{"formula": "two-atom system of uncharged Si and In in free space", "case": "lowest electronic state found, positive when In carries the partial positive charge", "xc": "scalar-relativistic r2SCAN", "electric dipole moment μ(r = 1.2 Å) [D]": 0.23, "electric dipole moment μ(r = 1.3 Å) [D]": 0.42, "electric dipole moment μ(r = 1.4 Å) [D]": 0.63, "electric dipole moment μ(r = 1.5 Å) [D]": 0.84, "electric dipole moment μ(r = 1.6 Å) [D]": 1.06, "electric dipole moment μ(r = 1.8 Å) [D]": 1.46}
{"formula": "gaseous Ca(Me-amd)2", "case": "Me-amd: N,N'-dimethylacetamidinato", "xc": "PBE0-D3(BJ)", "electric dipole moment [D]": 0.02, "E(HOMO) [eV]": -5.27, "theoretical E_gap (HOMO-LUMO) [eV]": 4.87, "E_ZPVE [kJ/mol]": 685.9, "S° at T = 298 K [J/(mol K)]": 568, "harmonic wavenumber of the strongest infrared band [cm-1]": 1577}
{"formula": "gaseous RuH(NHSi(OSiH3)3)(chd)(CO)2", "case": "chd: 1,3-cyclohexadiene", "xc": "ωB97X-D3(BJ)", "remark": "a species has a lower, rearranged form", "dipole moment μ [D]": 5.15}
{"formula": "gaseous YCp3", "case": "name: tris(cyclopentadienyl)yttrium", "xc": "ωB97M-V without VV10//ωB97X-D3(BJ)", "μ [D]": 0.00}
{"formula": "an isolated pair of neutral Be and As atoms", "case": "lowest electronic state found, positive if the As end is positive", "xc": "scalar-relativistic r2SCAN", "electric dipole moment μ(r = 0.8 Å) [D]": 0.86, "electric dipole moment μ(r = 0.9 Å) [D]": 0.64, "electric dipole moment μ(r = 1 Å) [D]": 0.11, "electric dipole moment μ(r = 1.1 Å) [D]": -0.74, "electric dipole moment μ(r = 1.2 Å) [D]": -1.54, "electric dipole moment μ(r = 1.3 Å) [D]": -2.08}
{"formula": "gaseous MoCl5(PH3)", "xc": "PBE0-D3(BJ)", "electric dipole moment [D]": 3.16, "E(HOMO) [eV]": -7.38, "theoretical E_gap (HOMO-LUMO) [eV]": 2.59, "E_ZPVE [kJ/mol]": 90.3, "S° at T = 298 K [J/(mol K)]": 481, "harmonic wavenumber of the strongest infrared band [cm-1]": 377}
{"formula": "gaseous Ir(HCOO)(CO)3", "xc": "ωB97X-D3(BJ)", "dipole moment μ [D]": 2.27}
{"formula": "gaseous AuCl(CNMe)", "case": "name: chloro(methyl isocyanide)gold", "xc": "ωB97M-V without VV10//ωB97X-D3(BJ)", "μ [D]": 10.21}
{"formula": "gaseous Hf(OSiH2OSiH2OH)(CH3O)2Cp", "xc": "ωB97X-D3(BJ)", "dipole moment μ [D]": 2.19}
{"formula": "gaseous In(OSiH3)", "case": "name: (siloxo)indium", "xc": "ωB97M-V without VV10//ωB97X-D3(BJ)", "μ [D]": 3.13}
{"formula": "gaseous GeH(GeH3)", "case": "name: (germyl)hydridogermanium", "xc": "ωB97M-V without VV10//ωB97X-D3(BJ)", "μ [D]": 0.77}
{"formula": "an isolated pair of neutral Li and Ga atoms", "case": "lowest electronic state found, positive if the Ga end is positive", "xc": "scalar-relativistic r2SCAN", "electric dipole moment μ(r = 0.7 Å) [D]": -2.65, "electric dipole moment μ(r = 0.8 Å) [D]": -2.44, "electric dipole moment μ(r = 0.9 Å) [D]": -2.31, "electric dipole moment μ(r = 1 Å) [D]": -2.24, "electric dipole moment μ(r = 1.1 Å) [D]": -2.18, "electric dipole moment μ(r = 1.2 Å) [D]": -2.14}
{"formula": "two-atom system of uncharged V and Cr in free space", "case": "lowest electronic state found, positive when Cr carries the partial positive charge", "xc": "scalar-relativistic r2SCAN", "electric dipole moment μ(r = 1.1 Å) [D]": -0.81, "electric dipole moment μ(r = 1.2 Å) [D]": -0.75, "electric dipole moment μ(r = 1.3 Å) [D]": -0.64, "electric dipole moment μ(r = 1.4 Å) [D]": -0.57, "electric dipole moment μ(r = 1.5 Å) [D]": -0.78, "electric dipole moment μ(r = 1.6 Å) [D]": -0.09}
{"formula": "gaseous GeOBr2", "case": "name: dibromooxogermanium", "xc": "ωB97M-V without VV10//ωB97X-D3(BJ)", "μ [D]": 3.23}
{"formula": "gaseous InMe3(PH3)", "xc": "PBE0-D3(BJ)", "electric dipole moment [D]": 2.95, "E(HOMO) [eV]": -6.65, "theoretical E_gap (HOMO-LUMO) [eV]": 6.05, "E_ZPVE [kJ/mol]": 344.9, "S° at T = 298 K [J/(mol K)]": 458, "harmonic wavenumber of the strongest infrared band [cm-1]": 704}
{"formula": "gaseous Cu(vtms)Cl", "case": "vtms: vinyltrimethylsilane, SiC5H12", "xc": "ωB97X-D3(BJ)", "dipole moment μ [D]": 6.47}
{"formula": "two-atom system of uncharged Nb and Xe in free space", "case": "lowest electronic state found, positive when Xe carries the partial positive charge", "xc": "scalar-relativistic r2SCAN", "electric dipole moment μ(r = 1.4 Å) [D]": -0.27, "electric dipole moment μ(r = 1.5 Å) [D]": -0.55, "electric dipole moment μ(r = 1.6 Å) [D]": -0.55, "electric dipole moment μ(r = 1.8 Å) [D]": -0.36, "electric dipole moment μ(r = 2 Å) [D]": 0.03, "electric dipole moment μ(r = 2.2 Å) [D]": 0.54}
{"formula": "gaseous BH(NMe3)", "case": "name: hydrido(trimethylamine)boron", "xc": "ωB97M-V without VV10//ωB97X-D3(BJ)", "remark": "a ground state's spin is unsure", "μ [D]": 6.30}
{"formula": "gaseous MoO(BCl2O)ClF2", "xc": "ωB97X-D3(BJ)", "dipole moment μ [D]": 0.43}
{"formula": "two-atom system of uncharged C and Cr in free space", "case": "lowest electronic state found, positive when Cr carries the partial positive charge", "xc": "scalar-relativistic r2SCAN", "electric dipole moment μ(r = 0.35 Å) [D]": 1.38, "electric dipole moment μ(r = 0.4 Å) [D]": 0.77, "electric dipole moment μ(r = 0.45 Å) [D]": 0.48, "electric dipole moment μ(r = 0.5 Å) [D]": -3.20, "electric dipole moment μ(r = 0.6 Å) [D]": -3.58, "electric dipole moment μ(r = 0.7 Å) [D]": -2.11}
{"formula": "two-atom system of uncharged Si and Ba in free space", "case": "lowest electronic state found, positive when Ba carries the partial positive charge", "xc": "scalar-relativistic r2SCAN", "electric dipole moment μ(r = 0.25 Å) [D]": 1.19, "electric dipole moment μ(r = 0.3 Å) [D]": -0.07, "electric dipole moment μ(r = 0.35 Å) [D]": -3.74, "electric dipole moment μ(r = 0.4 Å) [D]": -3.55, "electric dipole moment μ(r = 0.45 Å) [D]": -2.93, "electric dipole moment μ(r = 0.5 Å) [D]": -2.24}
{"formula": "two-atom system of uncharged B and Ge in free space", "case": "lowest electronic state found, positive when Ge carries the partial positive charge", "xc": "scalar-relativistic r2SCAN", "electric dipole moment μ(r = 0.1 Å) [D]": 2.68, "electric dipole moment μ(r = 0.125 Å) [D]": 0.43, "electric dipole moment μ(r = 0.15 Å) [D]": 0.07, "electric dipole moment μ(r = 0.2 Å) [D]": 0.94, "electric dipole moment μ(r = 0.25 Å) [D]": 2.02, "electric dipole moment μ(r = 0.3 Å) [D]": 2.94}
{"formula": "gaseous GeHFCl", "case": "name: chlorofluorogermyl radical", "xc": "ωB97M-V without VV10//ωB97X-D3(BJ)", "μ [D]": 2.25}
{"formula": "gaseous ScOCl", "case": "name: chlorooxoscandium", "xc": "ωB97M-V without VV10//ωB97X-D3(BJ)", "μ [D]": 5.87}